First-principles data

Formula; Symmetry; Case; Functional; Remark; Electronic density of states near the Fermi level (within about 0.4 eV) [states/eV per atom]
Sc8P3S4O; R-3m; I at the S position (site 1 of 2), substituted fraction x = 1/8; HSE06; -; 0.331
WNb2TaS8; P-6m2; P at the S position (site 3 of 4), substituted fraction x = 1/32; HSE06+D3(BJ); doubtful: the cells may differ in a second way, such as a distortion that only some of them made, so their differences needn't come from the stated change; 0.371